Computed values

Pd4BiAs3 (No. 44) / r2SCAN+rVV10 / formation energy from the elements -0.32 eV/atom
Mg2CdZnS4 (No. 31) / HSE06 / formation energy from the elements -1.22 eV/atom
NbVC2 (No. 166) / r2SCAN / formation energy from the elements -0.54 eV/atom
Nb3B2 (No. 127) / r2SCAN+rVV10 / formation energy from the elements -0.73 eV/atom
Hg3TeSe2 (Cc) / r2SCAN+rVV10 / formation energy from the elements -0.20 eV/atom
RuO2 (P42/mnm) / PBEsol / formation energy from the elements -1.11 eV/atom; vs observed: formation enthalpy = -305 kJ/mol (tetragonal, 298 K)
MgBe2N2 (No. 140) / r2SCAN+rVV10 / formation energy from the elements -0.98 eV/atom
SrLaMnTaO6 (No. 7) / r2SCAN+U / formation energy from the elements -3.27 eV/atom
Cu2GeTe2Se (Imm2) / r2SCAN+rVV10 / formation energy from the elements -0.14 eV/atom
ScAl3N4 (No. 38) / HSE06 / formation energy from the elements -1.45 eV/atom
La4Co2Sn5 (No. 12) / r2SCAN / formation energy from the elements -0.64 eV/atom
Zn2Si3O8 (No. 212) / r2SCAN / formation energy from the elements -2.50 eV/atom
HgGa4Sb4Te (No. 160) / HSEsol / formation energy from the elements -0.23 eV/atom
VFe6Ge (No. 160) / r2SCAN / formation energy from the elements -0.09 eV/atom
Pd5Ge (No. 12) / r2SCAN / formation energy from the elements -0.31 eV/atom
PdAg (No. 221) / r2SCAN / formation energy from the elements -0.03 eV/atom